Computed values

DFT (r2SCAN) predicts that Mg₄Ni in Ibam has an ε′(633 nm) of -16 and an optical dielectric constant (imaginary part, 633 nm) of 18. DFT (r2SCAN) gives BaPtSn2 in Cmcm an ε′(633 nm) of 3.3 and an optical dielectric constant (imaginary part, 633 nm) of 14. DFT (r2SCAN) predicts that CuAl in P6̄m2 has an ε′(633 nm) of -10 and an optical dielectric constant (imaginary part, 633 nm) of 36. DFT (r2SCAN) gives Ca3YHf2As6 in C2/m an ε′(633 nm) of 6.1 and an optical dielectric constant (imaginary part, 633 nm) of 12. r2SCAN+rVV10 gives Sr₂NiCuSb₂ in P6̄m2 an ε′(633 nm) of 5.3 and an optical dielectric constant (imaginary part, 633 nm) of 8.5. DFT (r2SCAN) predicts that LaAgSi in P6₃/mmc has an ε′(633 nm) of 0.17 and an optical dielectric constant (imaginary part, 633 nm) of 15. DFT (r2SCAN) predicts that SrMg3Ir in P4/nmm has an ε′(633 nm) of 7.7 and an optical dielectric constant (imaginary part, 633 nm) of 12. DFT (r2SCAN) predicts that Ca₂Pt₄AgGa₃ in P4̄m2 has an ε′(633 nm) of -6.8 and an optical dielectric constant (imaginary part, 633 nm) of 16. DFT (r2SCAN) predicts that MgTiAg₂ in Fm3̄m has an ε′(633 nm) of -2.4 and an optical dielectric constant (imaginary part, 633 nm) of 18. DFT (r2SCAN) gives Hf2V2C3 in C2/m an ε′(633 nm) of -0.12 and an optical dielectric constant (imaginary part, 633 nm) of 18. DFT (r2SCAN) gives MgZn₆Al₂ in Immm an ε′(633 nm) of -38 and an optical dielectric constant (imaginary part, 633 nm) of 31. DFT (r2SCAN) predicts that TaNb₃Mo₈ in Immm has an ε′(633 nm) of -0.48 and an optical dielectric constant (imaginary part, 633 nm) of 26.